DFT results

formula  case  functional  remark  result
gaseous Mo(NMe2)2⁻  quartet, anion of: bis(dimethylamido)molybdenum  r2SCAN-D4//ωB97X-D3(BJ)  -  electronic energy of the S = 5/2 state relative to the S = 3/2 state 0.16 eV
polar orthorhombic (Pca21) ZrO2 with Al on 6.25% of the cation sites and compensating vacancies on 1.56% of the O sites  (001) film at -1% biaxial strain, one quasi-random Zr30Al2O63 cell, uniform polarization reversal through the tetragonal structure  r2SCAN+rVV10  this method missed its lab check; real films switch at far lower fields  intrinsic coercive field from the maximum slope of the switching path, forward 10.2 MV/cm; intrinsic coercive field for backward switching, from the steepest slope of the energy path 5.9 MV/cm
non-crystalline In–Ga–Zn oxide with [In]:[Ga]:[Zn] = 2:1:1  Zn atom (bonded to 4 O; 2.40 Å from the defect) at interstitial H (charge -1; as H on metal; nearest metals Ga at 1.6 Å, Zn at 2.4 Å, In at 2.7 Å, In at 3.3 Å and In at 3.3 Å)  HSE06 on r2SCAN geometries  such values missed their lab check; a learned potential made the glass; usually not the lowest form at this charge  ⁶⁷Zn NQCC (C_Q) -26.0 MHz
(OH + H)/GaAs(110) (one Ga-OH bond per top Ga, one As-H bond per top As)  C atom (in C3H9Si; bonded to 3 H and Si; one of 3 alike) of the adsorbed product of the step O-H* + SiMe3(NMe2) → O-SiMe3* + HNMe2, coverage 0.74 per nm²  r2SCAN ΔSCF on r2SCAN+rVV10 geometries  not checked against measurements; the surface is metastable, as it has a lower form; the product may have lower forms  ΔBE(C 1s) vs. C bonded to 3 H and 1 Si in Me3SiNMe2(g) -1.10 eV; initial-state term of the carbon 1s core-level shift (CLS), taking carbon bonded to 3 H and Si in an isolated (CH₃)₃SiN(CH₃)₂ molecule as zero 0.09 eV; final-state component of the C 1s CLS vs C bonded to 3 H and Si in Me3SiNMe2(g) -1.19 eV